- orthorhombic Ba3In2Ge2 in #71, (100) face, d_slab = 6.7 Å: PBEsol work function 2.84 eV